Computed values

We ran r2SCAN meta-GGA on gittinsite (CaZrSi2O7) (remark: with most of the surface rearranged) and found that its flatness of the Wulff construction is 1.09.
When orthorhombic Ta8Pd40Au16Si (Pmmm, No. 47) (no spin) is calculated with r2SCAN meta-GGA, the ρ_calc is 14.30 g cm⁻³, the cohesive energy (E_coh) is 4.71 eV per atom and the Fermi-level density of states is 0.431 per eV per atom.
When Ce2MgNi2 (P4/mbm) is calculated with r2SCAN meta-GGA, the ρ_calc is 6.88 g cm⁻³, the ΔE vs. competing phases is 64 meV per atom, the cohesive energy (E_coh) is 4.04 eV per atom and the Fermi-level density of states is 1.28 per eV per atom.
We ran the study of a defect (r²SCAN, against HSE06's band edges) on a Fe interstitial defect (Fe_i) in cadmoselite (CdSe) and found that its formation energy of the defect with the Fermi level at mid-gap, under growth conditions that favour it is 1.27 eV and its interstitial formation energy at mid-gap (elemental reference) is 1.27 eV.
When triclinic Mn3Fe9Rh (P1, No. 1) is calculated with r2SCAN meta-GGA, the B0 is 133 GPa.
We ran r2SCAN meta-GGA on orthorhombic ThCu5Al7 (Imm2, No. 44) and found that its transport spin polarisation Pt (negative for minority spin) is 0.00 %, its minimum plasma frequency over all directions is 3.27 eV, its largest plasma energy ħω_p along any direction is 4.45 eV, its ρλ figure of merit is 21.6 10⁻¹⁶ Ω m², its resistivity–mean free path product along the most favorable axis is 16.3 10⁻¹⁶ Ω m² and its worst-axis ρλ product is 30.2 10⁻¹⁶ Ω m².
When trigonal Ti3Mn2Rh(21-32) surface (P-3m1, No. 164) is calculated with r2SCAN meta-GGA, the surface energy σ is 2.32 J/m².
When orthorhombic Sr2Zn3O5 (Amm2, No. 38) is calculated with r2SCAN meta-GGA, the total magnetic moment per atom is 0.00 μB per atom.
We ran r²SCAN+rVV10 on rhombohedral Ca2PdZn (R3m, No. 160) and found that its volume per atom is 28.2 Å^3/atom.
When Heusler Co2FeSn(110) surface is calculated with r2SCAN meta-GGA, the DFT-r2SCAN adsorption energy of atomic fluorine is -0.905 eV.
When TlGe3SbTe5 (R3m) is calculated with r²SCAN+rVV10, the total magnetic moment per atom is 0.00 μB per atom.
When monoclinic Sb3AsTe6 (Cm, No. 8) is calculated with the study of doping limits (r²SCAN+rVV10, against HSE06's band edges), the upper limit of the Fermi level under n-type doping, measured down from the CBM is 0.32 eV.